Calculated properties

crystal; space group; case; method; result
AlB3P2As2; R3m; (11-20) surface, 6.8 Å film; PBE+D3(BJ); theoretical Eg (direct) 0.989 eV
TaSiC2; -; (11-20) film, about 10 Å thick (on the ordered crystal's own axes), with Hf for the outermost Ta; revPBE; density of states within about 0.2 eV of the Fermi energy 0.300 states/eV per atom
Pb4SnS3Te2; I4mm; -; PET-OMAD-S (machine-learned potential); E_form -0.43 eV/atom
Ag6InSn; P4/mmm; Al substituting for Sn, 1 in 4; PET-MAD-S 1.6 (machine-learned potential); substitution energy -0.10 eV